Within HSE06, Pt on Ga's site in ZnInGaO4 (R3m) (ordered model, neutral, 1 unpaired electron) (remark: its small supercell probably lowers the symmetry) is found to have a smallest eigenvalue of the on-site force-constant matrix of Pt of 14.4 eV/Å², an intermediate principal value of the onsite force-constant tensor Φ_ii of the platinum atom of 26.7 eV/Å² and an on-site force constant of Pt along the stiffest direction of 36.1 eV/Å².